DFT results

[r²SCAN] GaN, complex of Fe substituting for Ga and an interstitial Be atom, global-minimum configuration found for each charge state (remark: not checked against measurements): lowest principal value of the force dipole tensor at defect charge q = 0 (positive when it dilates the crystal) = 8.9 eV, middle principal value of the elastic dipole tensor P_ij at q = 0 (positive = expands the crystal) = 13.1 eV, highest principal component of the elastic dipole tensor, P_max (charge state 0, positive for expansion of the host) = 16.8 eV
[r²SCAN+rVV10//rev-vdW-DF2] adsorbed H atom on CO-precovered Mo(110), CO precoverage 10.7 × 10¹⁴ cm⁻², supercell area of 1.12 nm² (remark: the same calculation in rev-vdW-DF2 missed its lab check on clean surfaces): ΔE_f (vs. H2(g)) = -0.65 eV, change in adsorption energy relative to the clean surface (positive = weaker binding) = 0.16 eV
[r²SCAN+rVV10] metal–ferroelectric–metal stack (P4mm PbTiO3 (001) film, VN (001) electrodes, short-circuited), 16 cation planes thick, ending in TiO2 below and PbO above, rock-salt VN strained to fit the film, abrupt single-domain model, polarized toward the top interface, planes counted from the interface that the polarization points away from (remark: not checked against measurements; the electrode is strained by up to 5.3%): Bader charge averaged over the cations in cation plane 13 = 2.28 e, Bader charge averaged over the cations in cation plane 14 = 1.42 e, Bader charge averaged over the cations in cation plane 15 = 2.27 e, Bader charge averaged over the cations in cation plane 16 = 1.07 e
[HSE] C-type Y2O3, complex of Al substituting for Y and Zr substituting for Y, global-minimum configuration found for each charge state (remark: its two charges lie on unlike sites or axes; not checked against measurements): (+2/+1) thermodynamic transition level above the valence band edge = 0.69 eV, dε(+2/+1)/dP, referenced to the VBM = 15 meV/GPa, linear pressure coefficient of E_CBM − ε(+2/+1) = 14 meV/GPa
[HSE] rutile GeO2 (P42/mnm), As on Ge's site next to F on O's site, charge +1, spin 1/2, about Cs symmetry, nucleus: F with 2 Ge at 1.92 to 1.98 Å, part of the defect, 2.25 Å from the atom with the most spin (remark: this charge is never the stable one): local spin population from Voronoi analysis = 0.064 electrons, s-orbital spin population in the atom's PAW sphere = 0.005 electrons, l = 1 component of the spin population in the atom's PAW sphere = 0.039 electrons
[RPBE] Pd2Al3 (P-3m1), D513, (0001) plane sheared toward [-12-10], other stresses relaxed (remark: the indices depend on the axes' setting, which may be turned 180° about c from the usual one): shear stress (true) at 1.4% applied shear strain = 0.83 GPa, shear stress (true) at 3.5% applied shear strain = 2.08 GPa, shear stress (true) at 7% applied shear strain = 4.07 GPa, shear stress (true) at 10.5% applied shear strain = 5.93 GPa, shear stress (true) at 14% applied shear strain = 7.34 GPa, shear stress (true) at 15.8% applied shear strain = 7.86 GPa
[r²SCAN+rVV10//rev-vdW-DF2] reaction (Cp)* → cyclo[CCHCHCHCH]* + H* on Si-terminated MnP-type RhSi(011) (axes b < a < c) precovered with 12.6 Si per nm², supercell area of 1.58 nm² (remark: not checked against measurements; the surface itself rearranges; the search may have missed a lower arrangement of the layer): energy of reaction with all species adsorbed separately = -0.07 eV
[r²SCAN+rVV10] OH-terminated m-ZrO2(-111) (4.5 bridging OH nm⁻²), surface Zr atom (bonded to 6 O, and to O of the adsorbate; 1.2 Å below the adsorbate-free surface's top heavy atom) beside intact adsorbed Hf(MeCp)2Me(OMe), adsorbed at a surface density of 0.75 × 10¹⁴ per cm²: shortest Zr–O bond length = 2.12 Å, maximum Zr–O bond length = 2.22 Å, bond length between surface Zr and adsorbate O = 2.24 Å
[PBEsol ΔSCF on r²SCAN+rVV10 geometries] F-terminated amorphous HfO2 (6.7 F nm⁻²), surface Hf atom (bonded to 3 O and 3 F, and to O of the adsorbate; 2.7 Å below the adsorbate-free surface's top heavy atom) beside intact adsorbed iPrOH, adsorbed at a surface density of 0.84 × 10¹⁴ per cm² (remark: its lab check passed, but had no case like this; one small patch, and a learned potential made the glass; the surface is metastable, as it has a lower form; a bond of the surface opens; less sure for a transition metal in a compound): ΔBE(Hf 4f7/2) vs. the substrate peak = 0.59 eV
[r²SCAN+rVV10] (0001) surface of β-Si3N4 with OH and NH coverages of 6.0 and 6.0 nm⁻², N atom (in C11H24HfN3; bonded to H, 2 C and Hf) of reacted HfCp(NMe2)3 (turned into C11H24HfN3 (with H from the slab, on O)), adsorbed at a surface density of 0.67 × 10¹⁴ per cm² (remark: the surface is metastable, as it has a lower form; other products may be lower): N-H bond distance = 1.02 Å, N-C bond distance = 1.48 Å, N-Hf bond distance = 2.40 Å, z − z(top heavy atom of the adsorbate-free surface) = 2.0 Å
[rev-vdW-DF2] pristine Al(111), ordered monolayer of the phosphonic acid C11H26NO3P (R-PO(OH)2 → RPO3H* + ½ H2, R = 11-aminoundecyl), surface density 4.84 molecules per nm², 1 in each cell (remark: not checked against measurements; a thicker slab binds a little more weakly): energy of reaction per attached molecule starting from the unfunctionalised substrate and the gas (negative if downhill) = -3.37 eV, reaction energy per unit area relative to the uncoated surface and gas-phase molecules (negative = favorable) = -16.3 eV/nm²
[TASK on r²SCAN geometries] bulk SiGe (F-43m) in which 3.12% of the silicon sites are occupied by zinc (impurity density 7.3×10²⁰ cm⁻³), ordered alloy, neutral dopants in a periodic supercell, undoped r2SCAN lattice parameters, without SOC (remark: the same calculation in HSE06 missed its lab check): rigid-band m*_opt of the dopant-free host at matched hole concentration = 0.321 m0, unscreened ħω_p (undoped host, rigid bands, same hole concentration) = 2.51 eV